Simulation summary

compound & case & method & remark & ¹⁷O QCC (C_Q) [MHz] \\
\hline
a-InGaZnO$_4$ & O atom (bonded to 2 In and 1 Ga; 2.86 Å from the defect) at interstitial H (charge +1; as a hydroxyl; nearest metals Zn at 2.5 Å, Ga at 2.5 Å, In at 2.6 Å, In at 3.4 Å and In at 3.4 Å) & LAK on r²SCAN geometries & such values missed their lab check; a learned potential made the glass & 3.57 \\